When AgBrCl₄Pb₂ (space group C2/m, monoclinic) is calculated with r2SCAN shifted to the HSE06 gap with spin–orbit coupling, the onset of direct absorption at 1 per μm is 3.48 eV, the theoretical onset above band gap is 0.33 eV, the onset of direct absorption at 10 per μm is 3.79 eV, the direct absorption at 589 nm is 0.00 per μm and the efficiency of an ideal solar cell 0.5 μm thick by direct absorption is 1.3 %.
When Bi₆MgO₁₅P₂ (space group C2, monoclinic) is calculated with r2SCAN shifted to the HSE06 gap, the onset of direct absorption at 1 per μm is 4.47 eV, the theoretical onset above band gap is 0.27 eV, the onset of direct absorption at 10 per μm is 5.11 eV, the direct absorption at 589 nm is 0.00 per μm and the efficiency of an ideal solar cell 0.5 μm thick by direct absorption is 0.0 %.
We ran r2SCAN+U shifted to the HSE06 gap on magnetoplumbite-type Cr₉Ga₃O₁₉Sr and found that its onset of direct absorption at 1 per μm is 3.94 eV, its theoretical onset above band gap is 0.21 eV, its onset of direct absorption at 10 per μm is 4.86 eV, its direct absorption at 589 nm is 0.00 per μm and its efficiency of an ideal solar cell 0.5 μm thick by direct absorption is 0.1 %.
When Cs₂P₂S₇Y (space group C2, monoclinic) is calculated with r2SCAN+rVV10 shifted to the HSE06 gap, the onset of direct absorption at 1 per μm is 3.61 eV, the theoretical onset above band gap is 0.31 eV, the onset of direct absorption at 10 per μm is 4.42 eV, the direct absorption at 589 nm is 0.00 per μm and the efficiency of an ideal solar cell 0.5 μm thick by direct absorption is 1.1 %.
When GaLaMnO₅ (space group Pbam, orthorhombic) is calculated with r2SCAN+U shifted to the HSE06 gap, the onset of direct absorption at 1 per μm is 3.34 eV, the theoretical onset above band gap is 0.04 eV, the onset of direct absorption at 10 per μm is 3.89 eV, the direct absorption at 589 nm is 0.00 per μm and the efficiency of an ideal solar cell 0.5 μm thick by direct absorption is 1.8 %.
We ran r2SCAN shifted to the HSE06 gap on BaH₂O (space group P4/nmm, tetragonal) and found that its onset of direct absorption at 1 per μm is 3.99 eV, its theoretical onset above band gap is 0.05 eV, its onset of direct absorption at 10 per μm is 5.35 eV, its direct absorption at 589 nm is 0.00 per μm and its efficiency of an ideal solar cell 0.5 μm thick by direct absorption is 0.0 %.
When AcO(NO3) (space group Pmmn) is calculated with r2SCAN shifted to the HSE06 gap, the onset of direct absorption at 1 per μm is 4.23 eV, the theoretical onset above band gap is 0.22 eV, the onset of direct absorption at 10 per μm is 4.49 eV, the direct absorption at 589 nm is 0.00 per μm and the efficiency of an ideal solar cell 0.5 μm thick by direct absorption is 0.0 %.
When C8H15NO6 (space group P21) is calculated with r2SCAN+rVV10 shifted to the HSE06 gap, the onset of direct absorption at 1 per μm is 6.48 eV, the theoretical onset above band gap is 0.11 eV, the onset of direct absorption at 10 per μm is 6.88 eV, the direct absorption at 589 nm is 0.00 per μm and the efficiency of an ideal solar cell 0.5 μm thick by direct absorption is 0.0 %.
When Ca₄CmO(BO₃)₃ (space group Cm, monoclinic) is calculated with r2SCAN shifted to the HSE06 gap, the onset of direct absorption at 1 per μm is 5.85 eV, the theoretical onset above band gap is 0.24 eV, the onset of direct absorption at 10 per μm is 6.21 eV, the direct absorption at 589 nm is 0.00 per μm and the efficiency of an ideal solar cell 0.5 μm thick by direct absorption is 0.0 %.
When FNSi (space group Pmn2₁, orthorhombic) is calculated with r2SCAN+rVV10 shifted to the HSE06 gap, the onset of direct absorption at 1 per μm is 7.59 eV, the theoretical onset above band gap is 0.73 eV, the onset of direct absorption at 10 per μm is 8.30 eV, the direct absorption at 589 nm is 0.00 per μm and the efficiency of an ideal solar cell 0.5 μm thick by direct absorption is 0.0 %.
When C₇H₁₃N₃ (space group P-1, triclinic) is calculated with r2SCAN+rVV10 shifted to the HSE06 gap, the onset of direct absorption at 1 per μm is 5.42 eV, the theoretical onset above band gap is 0.23 eV, the onset of direct absorption at 10 per μm is 5.75 eV, the direct absorption at 589 nm is 0.00 per μm and the efficiency of an ideal solar cell 0.5 μm thick by direct absorption is 0.0 %.
We ran r2SCAN shifted to the HSE06 gap on Na₇PaS₆ (space group R3, rhombohedral) and found that its onset of direct absorption at 1 per μm is 3.61 eV, its theoretical onset above band gap is 0.26 eV, its onset of direct absorption at 10 per μm is 3.66 eV, its direct absorption at 589 nm is 0.00 per μm and its efficiency of an ideal solar cell 0.5 μm thick by direct absorption is 1.1 %.